Calculated properties

Formula  Symmetry  Functional  Result
Zn3TeO6 (trizinc tellurate)  #15  r2SCAN  elastic constant C11 220 GPa; elastic constant C12 103 GPa; elastic constant C13 104 GPa; elastic constant C22 261 GPa; elastic constant C23 114 GPa; elastic constant C33 253 GPa
MgNiPdO4  #74  r2SCAN+U  elastic constant C11 234 GPa; elastic constant C12 99.1 GPa; elastic constant C13 138 GPa; elastic constant C22 299 GPa; elastic constant C23 140 GPa; elastic constant C33 214 GPa
La2ScHfAs4  P2/m  r2SCAN  elastic constant C46 21.9 GPa
Ba6Sb3O  #36  r2SCAN+rVV10  elastic constant C11 37.1 GPa; elastic constant C12 16.6 GPa; elastic constant C13 17.4 GPa; elastic constant C22 38.8 GPa; elastic constant C23 17.8 GPa; elastic constant C33 44.3 GPa